DFT results

1. gas-phase oxidative addition Rh(C2H4)2(acac) + N2H4 → Rh(C2H4)2(acac)(NH2)2, acac: acetylacetonate: ωB97X-D3(BJ) (remark: spin-contaminated) activation entropy at 298 K and 1 bar relative to the separated reactants on the singlet surface -164.5 J/(mol K), zero-point vibrational energy contribution to the enthalpy of activation from separated reactants along the singlet path -4.7 kJ/mol
2. homogeneous gas reaction in which MoO2Cl2 and SiF4 swap ligands to yield MoO2ClF and SiClF3: ωB97X-D3(BJ) activation entropy at 298 K and 1 bar relative to the separated reactants on the singlet surface -164.3 J/(mol K), zero-point vibrational energy contribution to the enthalpy of activation from separated reactants along the singlet path 2.0 kJ/mol
3. gas-phase reaction Al(iPr-amd)(CH3)2 → Al(CH3CH(CH2)NC(CH3)NCH(CH3)CH3)(CH3) + CH4, iPr-amd: N,N'-diisopropylacetamidinate: PBE0-D3(BJ) (remark: the same calculation in ωB97M-V missed its lab check on main-group barriers) entropy of activation at 298 K and 1 bar for a single step -13 J/(mol K)
4. the gas-phase abstraction Rh(MeCp)(chd) + CH3 → Rh(cyclo[CH2CHCHCHCHCH])(MeCp) + CH4, chd: 1,3-cyclohexadiene: ωB97X-D3(BJ) entropy of activation at 298 K with respect to the free reactants (doublet channel, 1 bar standard state) -132.8 J/(mol K), zero-point energy correction to the activation enthalpy from separated reactants (doublet pathway) -3.7 kJ/mol
5. gas-phase protonolysis Hf(N(CH3)2)4 + H2O2 → Hf(N(CH3)2)3(OOH) + HN(CH3)2: ωB97X-D3(BJ) activation entropy at 298 K and 1 bar relative to the separated reactants on the singlet surface -185.7 J/(mol K), zero-point vibrational energy contribution to the enthalpy of activation from separated reactants along the singlet path -0.6 kJ/mol
6. homogeneous gas reaction in which TiHF3 and SiH4 swap ligands to yield TiH2F2 and SiH3F: ωB97X-D3(BJ) activation entropy at 298 K and 1 bar relative to the separated reactants on the singlet surface -135.4 J/(mol K), zero-point vibrational energy contribution to the enthalpy of activation from separated reactants along the singlet path 8.1 kJ/mol
7. gas-phase conversion of SiCl3NH2 to SiCl2(NH2)2 via protonolysis by NH3 with release of HCl: ωB97X-D3(BJ) activation entropy at 298 K and 1 bar relative to the separated reactants on the singlet surface -163.9 J/(mol K), zero-point vibrational energy contribution to the enthalpy of activation from separated reactants along the singlet path 9.5 kJ/mol
8. reaction NiCl2(g) + SiH2Cl2(g) → Ni(SiHCl2)Cl(g) + HCl(g): ωB97X-D3(BJ) (ωB97X-V for some structures) activation entropy at 298 K and 1 bar relative to the separated reactants on the singlet surface -149.6 J/(mol K), zero-point vibrational energy contribution to the enthalpy of activation from separated reactants along the singlet path -4.2 kJ/mol
9. gas-phase conversion of Ga(C2H5)(CH3O)2 to Ga(CH3O)3 via protonolysis by CH3OH with release of C2H6: ωB97X-D3(BJ) activation entropy at 298 K and 1 bar relative to the separated reactants on the singlet surface -165.9 J/(mol K), zero-point vibrational energy contribution to the enthalpy of activation from separated reactants along the singlet path -7.1 kJ/mol
10. bimolecular oxidative-addition reaction between Pt(CH3)2(CO)2(g) and CH4(g) producing PtH(CH3)3(CO)2(g): ωB97X-D3(BJ) activation entropy at 298 K and 1 bar relative to the separated reactants on the singlet surface -140.2 J/(mol K), zero-point vibrational energy contribution to the enthalpy of activation from separated reactants along the singlet path -1.4 kJ/mol
11. gas-phase ligand exchange between Nb(N(CH3)2)5 and Si2H6 yielding NbH(N(CH3)2)4 and CH3N(CH3)SiH2SiH3: ωB97X-D3(BJ) activation entropy at 298 K and 1 bar relative to the separated reactants on the singlet surface -201.2 J/(mol K), zero-point vibrational energy contribution to the enthalpy of activation from separated reactants along the singlet path 17.0 kJ/mol
12. gas-phase reaction Ru(C2H5)Cp(CO)2 + Si(OH)(NH2)3 → Ru(OSi(NH2)3)Cp(CO)2 + C2H6, second reactant: a molecular model of a silanol on nitride; surface modeled: silicon nitride: ωB97X-D3(BJ) (remark: another of the model's groups binds in the highest saddle, which may lie too low) activation entropy at 298 K and 1 bar relative to the separated reactants on the singlet surface -214.4 J/(mol K), zero-point vibrational energy contribution to the enthalpy of activation from separated reactants along the singlet path -4.7 kJ/mol
13. Al(CH3)3 + (CH3)2NNH2 → Al(CH3N(CH3)NH)(CH3)2 + CH4 (protonolysis, gas phase): ωB97X-D3(BJ) activation entropy at 298 K and 1 bar relative to the separated reactants on the singlet surface -181.1 J/(mol K), zero-point vibrational energy contribution to the enthalpy of activation from separated reactants along the singlet path -4.1 kJ/mol
14. the gas-phase oxidative addition Mo(CO)5 + H2S → MoH(SH)(CO)5: ωB97X-D3(BJ) activation entropy at 298 K and 1 bar relative to the separated reactants on the singlet surface -137.1 J/(mol K), zero-point vibrational energy contribution to the enthalpy of activation from separated reactants along the singlet path -0.1 kJ/mol
15. gas-phase conversion of WH2(O)F2 to WH3(O)F via protonolysis by H2 with release of HF: ωB97X-D3(BJ) (ωB97X-V for some structures) activation entropy at 298 K and 1 bar relative to the separated reactants on the singlet surface -115.3 J/(mol K), zero-point vibrational energy contribution to the enthalpy of activation from separated reactants along the singlet path 12.9 kJ/mol
16. reaction SnCl2(g) + SiHCl3(g) → Sn(SiCl3)Cl(g) + HCl(g): ωB97X-D3(BJ) activation entropy at 298 K and 1 bar relative to the separated reactants on the singlet surface -156.8 J/(mol K), zero-point vibrational energy contribution to the enthalpy of activation from separated reactants along the singlet path -7.7 kJ/mol
17. gas-phase conversion of Ga(CH3)2(OH) to Ga(CH3)(OH)2 via protonolysis by H2O with release of CH4: ωB97X-D3(BJ) activation entropy at 298 K and 1 bar relative to the separated reactants on the singlet surface -152.2 J/(mol K), zero-point vibrational energy contribution to the enthalpy of activation from separated reactants along the singlet path -1.6 kJ/mol
18. gas-phase conversion of RhCl3 to Rh(PH2)Cl2 via protonolysis by PH3 with release of HCl: ωB97X-D3(BJ) (remark: a ground state's spin is unsure) activation entropy at 298 K and 1 bar relative to the separated reactants on the singlet surface -153.1 J/(mol K), zero-point vibrational energy contribution to the enthalpy of activation from separated reactants along the singlet path 0.2 kJ/mol
19. the gas-phase abstraction Rh(MeCp)(chd) + Br → Rh(cyclo[C(CH2)CHCHCHCH])(chd) + HBr, chd: 1,3-cyclohexadiene: ωB97X-D3(BJ) entropy of activation at 298 K with respect to the free reactants (doublet channel, 1 bar standard state) -134.3 J/(mol K), zero-point energy correction to the activation enthalpy from separated reactants (doublet pathway) -16.9 kJ/mol
20. gas-phase abstraction by CH3 from Rh(N,N'-dimethylacetamidinate)(CO)2, giving Rh(CH3NC(CH2)NCH3)(CO)2 + CH4, Me-amd: N,N'-dimethylacetamidinate: ωB97X-D3(BJ) entropy of activation at 298 K with respect to the free reactants (doublet channel, 1 bar standard state) -148.0 J/(mol K), zero-point energy correction to the activation enthalpy from separated reactants (doublet pathway) -1.4 kJ/mol
21. gas-phase reaction Hf(N(CH3)2)3Cp + Si(NH2)4 → Hf(N(CH3)2)3(NH2) + Si(NH2)3(cyclo[CHCHCHCHCH]), second reactant: a molecular model of an amino group; surface modeled: silicon nitride: ωB97X-D3(BJ) (remark: another of the model's groups binds in the highest saddle, which may lie too low) activation entropy at 298 K and 1 bar relative to the separated reactants on the singlet surface -226.1 J/(mol K), zero-point vibrational energy contribution to the enthalpy of activation from separated reactants along the singlet path 12.1 kJ/mol
22. gas-phase protolysis Ti(N(CH3)2)2Cl2 + N2H4 → Ti(N(CH3)2)(NH2NH)Cl2 + HN(CH3)2: ωB97X-D3(BJ) activation entropy at 298 K and 1 bar relative to the separated reactants on the singlet surface -200.5 J/(mol K), zero-point vibrational energy contribution to the enthalpy of activation from separated reactants along the singlet path -1.8 kJ/mol
23. gas-phase ligand exchange Ti(CH3)2Cp2 + BH3 → TiH(CH3)Cp2 + BH2CH3: ωB97X-D3(BJ) activation entropy at 298 K and 1 bar relative to the separated reactants on the singlet surface -155.4 J/(mol K), zero-point vibrational energy contribution to the enthalpy of activation from separated reactants along the singlet path 13.3 kJ/mol
24. protonolysis of Si(CH3)2(N(CH3)2)(NH2) by NH3 in the gas phase, yielding Si(CH3)(N(CH3)2)(NH2)2 and CH4: ωB97X-D3(BJ) activation entropy at 298 K and 1 bar relative to the separated reactants on the singlet surface -169.3 J/(mol K), zero-point vibrational energy contribution to the enthalpy of activation from separated reactants along the singlet path 0.7 kJ/mol
25. the gas-phase protolysis Ni(CH2CHCH2)2 + HI → Ni(CH2CHCH2)I + CH3CHCH2: ωB97X-D3(BJ) activation entropy at 298 K and 1 bar relative to the separated reactants on the singlet surface -139.3 J/(mol K), zero-point vibrational energy contribution to the enthalpy of activation from separated reactants along the singlet path 4.0 kJ/mol
26. gas-phase conversion of NbCl2F3 to NbCl3F2 via protonolysis by HCl with release of HF: ωB97X-D3(BJ) activation entropy at 298 K and 1 bar relative to the separated reactants on the singlet surface -150.9 J/(mol K), zero-point vibrational energy contribution to the enthalpy of activation from separated reactants along the singlet path 1.0 kJ/mol
27. formation of Mo(N(CH3)2)3(SiH3) and SiH3N(CH3)2 from Mo(N(CH3)2)4 and Si2H6 in the gas phase: ωB97X-D3(BJ) (ωB97X-V for some structures) standard entropy of activation at 298 K (p° = 1 bar) on the triplet surface with respect to infinitely separated reactants -191.5 J/(mol K), ΔZPVE from separated reactants to the transition state on the triplet PES 10.5 kJ/mol
28. the gas-phase protolysis InF3 + PH3 → In(PH2)F2 + HF: ωB97X-D3(BJ) activation entropy at 298 K and 1 bar relative to the separated reactants on the singlet surface -144.6 J/(mol K), zero-point vibrational energy contribution to the enthalpy of activation from separated reactants along the singlet path 0.4 kJ/mol
29. gas-phase oxygen transfer Rh(EtCp) + N2O → RhO(EtCp) + N2: ωB97X-D3(BJ) standard entropy of activation at 298 K (p° = 1 bar) on the triplet surface with respect to infinitely separated reactants -153.3 J/(mol K), ΔZPVE from separated reactants to the transition state on the triplet PES -5.0 kJ/mol
30. gas-phase conversion of WOCl4 to WOBrCl3 via protonolysis by HBr with release of HCl: ωB97X-D3(BJ) activation entropy at 298 K and 1 bar relative to the separated reactants on the singlet surface -147.5 J/(mol K), zero-point vibrational energy contribution to the enthalpy of activation from separated reactants along the singlet path -1.0 kJ/mol
31. gas-phase conversion of NbCl5 to Nb(CH3CH2O)Cl4 via protonolysis by CH3CH2OH with release of HCl: ωB97X-D3(BJ) activation entropy at 298 K and 1 bar relative to the separated reactants on the singlet surface -169.0 J/(mol K), zero-point vibrational energy contribution to the enthalpy of activation from separated reactants along the singlet path -8.8 kJ/mol
32. the gas-phase ligand exchange TaH3I2 + SiH4 → TaH4I + SiH3I: ωB97X-D3(BJ) activation entropy at 298 K and 1 bar relative to the separated reactants on the singlet surface -171.4 J/(mol K), zero-point vibrational energy contribution to the enthalpy of activation from separated reactants along the singlet path 15.6 kJ/mol